Computed values

## tetragonal RhPtMo2 (space group #139)
LDA results
volume: 14.4 Å³/atom

## L12 Ni3Mn
MEAM (force field) results
remark: without LO-TO splitting
highest zone-center phonon: 318 cm-1